First-principles data

cubic rocksalt (B1) AlN with zinc and tungsten substituting 12.5% and 4.17% of the cations, respectively (zero stress, one Al40Zn6W2N48 special quasirandom structure (SQS)) was studied in r2SCAN+rVV10, where its mean net Bader charge of Al equals 2.54 e, its mean net Bader charge of Zn equals 1.22 e, its mean net Bader charge of W equals 2.66 e and its mean net Bader charge of N equals -2.38 e. Within hybrid DFT (HSE06), Al on Si's site next to Al on Si's site in β-Si3N4 [P63/m] (in its lowest form at each charge) (remark: the supercell may bias an open shell's anisotropy; not checked against measurements) is found to have a hydrostatic strain-induced shift in formation energy for charge state q = -1 at ΔV/V = -1.5%, with EF at the valence band maximum of 230 meV, a hydrostatic strain-induced shift in formation energy for charge state q = -1 at ΔV/V = +1.5%, with EF at the valence band maximum of -230 meV, a formation energy at -2% (001) biaxial strain relative to the unstrained crystal, charge state -1, Fermi level at the valence band maximum of 470 meV, a formation energy at +2% (001) biaxial strain relative to the unstrained crystal, charge state -1, Fermi level at the valence band maximum of -533 meV, a formation energy at -1% strain under [100] uniaxial stress relative to the unstrained crystal, charge state -1, energetically most favourable orientation, Fermi level at the valence band maximum of 53 meV and a formation energy at +1% strain under [100] uniaxial stress relative to the unstrained crystal, charge state -1, energetically most favourable orientation, Fermi level at the valence band maximum of -103 meV. Within RPBE//r2SCAN+rVV10, the reaction Fe(hfac)2* → Fe vacancy + Fe(hfac)2(g) at a top Fe atom (originally bonded to 5 Cl) on FeCl2(10-14) slab (1.50 nm^2 surface supercell) (remark: not checked against measurements; includes a rearrangement of the surface; its electronic state is in doubt; the vacancy's form may be peculiar to r2SCAN+rVV10) is found to have an energy cost of releasing the etch product from the surface into the gas phase of -2.30 eV. Interstitial He in NiAl [Pm-3m] (most stable site, He next to 1 Ni and 1 Al) was studied in DFT (r2SCAN), where its He vibrational energy ħω (lowest of three modes, frozen host lattice) equals 55 meV, its second-lowest of the three local vibrational mode energies of He (host atoms fixed) equals 55 meV and its highest vibrational mode energy ħω of He (host atoms fixed) equals 80 meV. Within hybrid DFT (HSE06), a substitutional La impurity at the Zr site next to a substitutional Ta impurity at the Zr site (La(Zr)–Ta(Zr)) in monoclinic zirconium(IV) oxide [P21/c] (spin-1/2 center with charge -1 and roughly C1 symmetry) is found to have a total lanthanum spin population of 0.00 electrons, a total oxygen spin population of 0.25 electrons, a total tantalum spin population of 0.64 electrons and a total zirconium spin population of 0.11 electrons. An ordered alloy formed by replacing 1 out of every 4 Ga atoms with In in gallium mononitride (GaN) [P63mc] (B4 (wurtzite) lattice, electrically neutral P3m1 cell of Ga3InN4, layered ordering with all-In (0001) planes, [-12-10] shear deformation on (10-10), all other stresses held at zero) was studied in DFT (r2SCAN), where its length of the most stretched Ga–N bond at 0% shear strain equals 1.987 Å, its length of the most stretched Ga–N bond at 1.4% shear strain equals 1.991 Å, its length of the most stretched Ga–N bond at 3.5% shear strain equals 1.997 Å, its length of the most stretched Ga–N bond at 7% shear strain equals 2.008 Å, its length of the most stretched Ga–N bond at 10.5% shear strain equals 2.020 Å and its length of the most stretched Ga–N bond at 14% shear strain equals 2.031 Å. Within r2SCAN molecular dynamics, the recoil ejection of Si from the surface of initially bare Si(100), with buckled dimers (p(2×2)), then modified (added Cl: 10.2 per nm²) (kick along the outward normal to the Si atom and not to its ligands, which has 1 Si-Si and 3 Si-Cl bonds to the surface or its ligands and lies 1.03 Å below the highest atom, 1.18 nm² cell at 0 K, one trajectory after a recoil of 4.316 eV, the departing fragment being the kicked atoms with any ligands that hung on them, less any that have broken away) is found to have a restoring (binding) force on the ejecting fragment at 50.89 fs of -0.17 eV/Å. Within DFT (r2SCAN), AlP (F-43m) with C on 1.56% of the P sites (3.8×10²⁰ cm⁻³) (periodic array of neutral dopants, at the undoped r2SCAN lattice, no spin-orbit coupling) (remark: the same calculation in HSE06 missed its lab check) is found to have a calculated change in Eg with doping (host-like valence edge to host-like conduction edge) of -0.009 eV. Within ωB97M-V/SMD//B3LYP-D4, the first intermediate in the aqueous cleavage of the Si-Si bond of SiH2-SiH2 in the ring SiH2(SiH2)5 (a cluster model of amorphous silicon) by HF2⁻ (3 further explicit waters, etchant at 1 mol/L, associative path; at this point: adduct) is found to have a Wiberg bond index of the Si–Si bond to the leaving group of 0.80, an IAO charge on the central Si atom of 0.53 e, an IAO charge on the leaving Si of 0.05 e and a Wiberg bond index of the newly formed Si–F bond of 0.28. an As vacancy near the pseudomorphic In0.5Al0.5As/In0.5Ga0.5As(001) interface (d_int = 5.1 Å in In0.5Al0.5As (interface #1), 1NN shell: 2 Al, 2 In) was studied in hybrid DFT (HSE06) (remark: one site in one model), where its spin-only total magnetic moment of the supercell, charge state -2 equals 1 μ_B, its shortest Al–In separation across the vacancy, charge state -2 equals 2.73 Å and its Hirshfeld spin population of the most spin-polarized atom, Al, charge state -2 equals 0.19 μ_B. A substitutional C impurity at the O site next to a substitutional Ga impurity at the In site (C(O)–Ga(In)) in bixbyite diindium trioxide (C1-symmetric defect with net charge +2) was studied in DFT (r2SCAN), where its average distance between the defect C atom and 2 neighboring O atoms equals 1.275 Å and its total magnetic moment (spin contribution) equals 0 μ_B. the reaction SiCl2F* → SiClF* + Cl* on Si/Ti-terminated C54-TiSi2(131) (axes a < b < c) was studied in r2SCAN+rVV10//rev-vdW-DF2 (remark: the same calculation in rev-vdW-DF2 missed its lab check), where its ETS − EIS, with the adsorbed reactant as initial state equals 0.12 eV. Cl in an interstitial position (Cl(i)) in BiSbTe3 [P2/m] (alloy with an ordered atomic arrangement) was studied in DD-RSH-CAM, where its dNN(Cl–Te) at q = +1 equals 2.68 Å and its dNN(Cl–Bi) at q = -1 equals 2.96 Å. H_i near the interface of Al0.5Ga0.5N grown pseudomorphically on GaN(0001) (depth 2.7 Å in GaN from interface 1 between Ga-face (0001) GaN and Al0.5Ga0.5N, coordinated by 1 N at q = +1, by 3 Ga at q = -1) was studied in TASK (remark: one site in one model; one charge is only metastable; the same calculation in HSE06 missed its lab check), where its ε(+1/0) − E_VBM, GaN equals 3.39 eV. Within r2SCAN with semicore states, an O atom (bonded to 2 Ga and 1 Zn at 1.83 to 1.97 Å) (the lower in coupling of 2 such) in amorphous oxide of Ga and Zn in the atomic ratio 5:1 (quenched structure 7, no defects) (remark: such values missed their lab check; a learned potential made the glass) is found to have a C_Q (e²qQ/h) of ¹⁷O of 5.41 MHz. Within r2SCAN-D4//ωB97X-D3(BJ), the gas-phase protolysis Mo(CH2CHCH2)Cp(CO)2 + HBr → MoCpBr(CO)2 + CH3CHCH2 (remark: the same calculation in ωB97M-V missed its lab check on transition metals' reaction enthalpies) is found to have a reaction enthalpy ΔHr (298 K) of 6.0 kJ mol⁻¹. Within r2SCAN on HSE06 geometries, a substitutional Ca impurity at the Ga site next to H in an interstitial position (Ca(Ga)–H(i)) in β-gallium sesquioxide (charge +1, spin 1/2, on the Ga site with 6 O at a mean 2.00 Å, about C1 symmetry, nucleus: H with 1 O at 1.00 Å, part of the defect, 4.24 Å from the atom with the most spin) is found to have an A_iso(¹H) of 0.00 MHz, a ¹H dipolar hyperfine coupling T (A∥ = a_iso + 2T) of 0.77 MHz and a spin density integrated over the atom's Voronoi cell of 0.000 electrons. Within RPBE//rev-vdW-DF2, the reaction N2O* → N2* + O* on Mo(110) precovered with 10.7 CO per nm² (1.12 nm² cell) (remark: not checked against measurements; an adsorbed state may be short-lived; the layer rearranges into a higher form than its reference, and a lower one may exist) is found to have a ΔE_rxn (species adsorbed separately) of -2.43 eV. Within DD-r2SCAN, a substitutional Os impurity at the Mg site (Os(Mg)) in periclase (magnesium monoxide) (M_tot = 0 μ_B at q = 0, M_tot = 1 μ_B at q = -1) (remark: such values missed their lab check) is found to have a Franck–Condon relaxation energy in charge state 0 after a vertical transition from charge state -1 of 1.94 eV, a dimensionless Huang–Rhys coupling constant S for the defect relaxing in charge state 0 from its charge -1 geometry of 31, an effective harmonic phonon energy of the q = 0 potential energy curve in the 0/-1 configuration coordinate diagram of 57 meV, an effective harmonic phonon energy of the q = -1 potential energy curve in the 0/-1 configuration coordinate diagram of 55 meV and an emission FWHM at 0 K for hole capture in charge state -1 of 0.78 eV. Bi on As's site in Al2SbAs [P-4m2] (an ordered alloy) was studied in r2SCAN+rVV10 with HSE06 band edges, where its only thermodynamically stable charge state equals 0.00 e. Within HISS, a near-interface Ge vacancy in SiO2/Si0.5Ge0.5(001) (Si0.5Ge0.5 pseudomorphic to Si) (d_int = 9.1 Å in Si0.5Ge0.5 (interface #2), 1NN shell: 2 Ge, 2 Si) (remark: one site in one model; a nearby site is lower; a lower state of another sort isn't counted; not converged with the cell's size; the same calculation in HSE06 missed its lab check) is found to have a U_eff (q = -1) of 0.46 eV, a U_eff (q = -2) of 0.43 eV and a U_eff (q = -3) of 0.40 eV. Within rev-vdW-DF2, the reaction Co(Me-amd)2* → Co(CH3NC(CH2)NCH3)(Me-amd)* + H* on Si-terminated CoSi2(111) precovered with 6.1 Co per nm² (1.49 nm² cell, Me-amd: N,N'-dimethylacetamidinate) (remark: the program warned about an electronic state) is found to have a C-H bond length in the transition state (breaking bond) of 1.73 Å, a rigid-slab imaginary frequency at the first-order saddle point, given as a positive number of 268 1/cm, a Bader charge on the adsorbate in the transition state (net) of -0.75 e and a ΔE_ZPE‡ for the forward reaction of -0.13 eV. Within HSE06 on r2SCAN geometries, a Zn atom (bonded to 4 O; 3.20 Å from the defect) at an O vacancy with one H 3.9 Å away (charge -1; as H on metal; the missing O was bonded to 1 In and 3 Zn; the metals nearest to the vacant site are In at 1.7 Å, Zn at 1.8 Å, In at 2.4 Å, In at 2.5 Å and Zn at 3.2 Å) in amorphous In-Zn oxide (In:Zn = 1:2) (remark: such values missed their lab check; a learned potential made the glass; it may ionize in a larger cell; metals trap two of the electrons, and in HSE06 such forms are almost never as stable as charge +1; includes a lasting rearrangement of the glass) is found to have a ⁶⁷Zn quadrupolar coupling constant C_Q of -21.5 MHz. the reaction Hf(cyclo[CCHCHCHCH])(NH)Cl* → Hf(cyclo[CCHCHCHCH])Cl* + NH* on Hf/N-terminated HfN(100) was studied in optB88-vdW//rev-vdW-DF2 (remark: this method puts whole depositions too far uphill), where its ΔE_rxn (species adsorbed separately) equals 1.61 eV. Within hybrid DFT (HSE06), oxygen-vacancy–hydrogen complex near the interface of an amorphous ZrO2 film on amorphous Al2O3 (0.9 Å deep in a-Al2O3, measured from interface 1) (remark: one site in one model) is found to have a spin-only total magnetic moment of the supercell, charge state +1 of 0.00 μ_B, a closest-neighbor bond length of the H atom, to Al, charge state +1 of 1.650 Å and an IAO-based partial atomic charge on H at total charge +1 of -0.28 e. Within PBE0-D3(BJ)/SMD//B3LYP-D4, cleavage of the Mo–O bond by the oxygen atom of NH2OH in a MoO2(OH)-OMoO2OH cluster representing MoO3 in water (microsolvated by 3 extra waters, 1 mol/L etchant, metal binds the entering ligand first) (remark: this method missed its lab check; includes the metal's uptake of water; the metal may hold too few waters; forms with a further bridge, which can be much lower, were left out) is found to have a complexation free energy at 25 °C (reactant complex minus separated reactants) of -30.8 kJ mol⁻¹, a Gibbs free energy of the first transition state (Mo-O bond formation and H transfer) relative to the separated reactants at 25 °C of -22.9 kJ mol⁻¹, a G(intermediate) − G(separated reactants) at 25 °C (bond intact, new non-aqua ligand on the metal) of -33.3 kJ mol⁻¹, a ΔG(isolated reactants → transition state 2) for cleavage of the Mo–O bond at 25 °C of 0.9 kJ mol⁻¹ and a free energy of the product complex with respect to the isolated reactants at 25 °C of -7.0 kJ mol⁻¹. Within optB88-vdW//rev-vdW-DF2, the reaction Al(CH3)3I* + Cu* → Al(CH3)2I* + Cu(CH3)* on Al/Cu-terminated θ-CuAl2(101) (remark: the same calculation in rev-vdW-DF2 missed its lab check; the saddle is only one stage's, and another may be higher; DFT didn't follow the whole path) is found to have an energy barrier measured from the isolated adsorbed reactants of 0.56 eV. A substitutional Hf impurity at the Al site next to a substitutional Sc impurity at the Al site (Hf(Al)–Sc(Al)) in wurtzite aluminium nitride (charge -1, spin 1, about Cs symmetry, nucleus: Sc with 4 N at 2.09 to 2.15 Å, part of the defect, 2.79 Å from the atom with the most spin) was studied in r2SCAN on HSE06 geometries (remark: not checked against measurements), where its CQ(⁴⁵Sc) equals -17.6 MHz. an MFM capacitor at V = 0 (film: Pca21 ZrO2 (111), both electrodes: Ru (0001)) (6 cation planes thick, hcp Ru strained to fit the film, abrupt single-domain model, polarization counted from cubic fluorite, with 1/2 O added and 1/2 H added for each outermost cation at its top interface, polarized away from the top interface, at the interface that the polarization points toward) was studied in r2SCAN+rVV10 (remark: not checked against measurements), where its interfacial O–Ru contact density (O in the film, Ru in the electrode) equals 6.6 per nm², its shortest contact distance between film O and electrode Ru atoms equals 2.03 Å, its mean contact distance d(O_film–Ru_electrode) equals 2.08 Å, its interfacial Zr–Ru contact density (Zr in the film, Ru in the electrode) equals 30.6 per nm², its shortest contact distance between film Zr and electrode Ru atoms equals 2.99 Å and its mean contact distance d(Zr_film–Ru_electrode) equals 3.37 Å. Within binary-encounter-Bethe (BEB) theory on G0W0 levels//ωB97X-D3(BJ), gaseous Zn(NEtMe) (name: (ethylmethylamido)zinc) (remark: not checked against measurements) is found to have a total electron impact ionisation cross-section at 8 eV of 0.0762 Å², a total electron impact ionisation cross-section at 10 eV of 0.744 Å², a total electron impact ionisation cross-section at 12 eV of 1.41 Å², a total electron impact ionisation cross-section at 15 eV of 2.92 Å², a total electron impact ionisation cross-section at 20 eV of 5.93 Å² and a total electron impact ionisation cross-section at 30 eV of 10.3 Å². Within r2SCAN+rVV10//rev-vdW-DF2, loss of one H from BH2OC(CF3)(CHC(CF3)(O))* to form BHOC(CF3)(CHC(CF3)(O))* and H* on iridium (100) (remark: the same calculation in rev-vdW-DF2 missed its lab check) is found to have an apparent activation energy relative to the gas-phase reactant of -2.46 eV. Within DFT (r2SCAN), an unsupported 2.95-nm-thick nanosheet with (001) faces, made of niobium monoarsenide (NbAs) [I41md] (20-atomic-layer slab, asymmetric termination, ordered H adsorption on the Nb-terminated top side at a coverage of 8.3 × 10¹⁴ atoms/cm²) (remark: magnetic here, unlike the bulk, perhaps spuriously; its moments are unsure; functionals differ widely on its moments; not relaxed again in its lowest spin state; another spin state competes) is found to have a maximum atomic magnetic moment of 0.43 μ_B, a lowest signed atom-resolved magnetic moment (positive along the largest moment) of -0.02 μ_B and a net magnetic moment per 21-atom cell (sum of atomic moments) of 0.50 μ_B.